DFT results

SevenNet-l3i5+D3(BJ) (machine-learned potential) run on LuAuO (P4/nmm) finished: elastic constant C44 = 11.23 GPa, Poisson's ratio (Hill average) = 0.397, longitudinal speed of sound in a polycrystal = 3.150 km/s, transverse speed of sound in a polycrystal = 1.300 km/s, elastic Debye temperature = 172.4 K
r2SCAN run on NbPt (Pmma), strained +1.8% in shear between [010] and [001] (remark: without LO-TO splitting) finished: top optical phonon = 208 cm-1
r²SCAN+D3(BJ) run on InSbS3 (C2/m), +1% biaxial strain in the (100) plane, other dimensions held finished: mean distance to the nearest neighbour = 2.540 Å, shortest distance from In to its first shell of neighbours = 2.549 Å, longest distance from In to its first shell of neighbours = 2.629 Å
LDA run on K2CaCl4 (C2/m), +1% biaxial strain in the (010) plane finished: calculated band gap = 4.79 eV